Simulation summary

interstitial B at the coincidence interface of tetragonal MoSi2(110) with two sheets of graphene, most stable interstitial site, one solute atom per 0.71 nm², matched at 4:13 surface cells, rotated by 13.9°, graphene strained by 2.1% and 1.8% by r2SCAN+rVV10 (remark: not checked against measurements; an idealized interface, with no sites tried inside the graphene) => segregation energy, E_seg, with the solute at an interstitial site in bulk MoSi2 as reference (negative for attraction) -1.46 eV